[CCSD(T) with measured sublimation enthalpies] reaction Rh(hfac)(CO)2(g) + 11/2 H2(g) → Rh(s) + CF3CHO(g) + 3 CO(g) + 2 CH4(g) + 3 HF(g), hfac: hexafluoroacetylacetonate: reaction enthalpy at 298 K = -2.24 eV
[ωB97M(2) with measured sublimation enthalpies] reaction Ru(acac)2(CO)2(g) + 2 BH3(g) → Ru(s) + 2 BH2OC(CH3)(CHC(CH3)(O))(g) + 1/4 Hacac(g) + 3/4 CO2(g), Hacac: acetylacetone (enol), acac: acetylacetonate (remark: the same calculation in ωB97M-V missed its lab check): reaction enthalpy at 298 K = -3.87 eV
[ωB97M(2) with measured sublimation enthalpies] reaction MoO2Cl2(g) + 2/3 NH3(g) → Mo(s) + 1/3 N2(g) + O2(g) + 2 HCl(g) (remark: the same calculation in ωB97M-V missed its lab check): reaction enthalpy at 298 K = 5.06 eV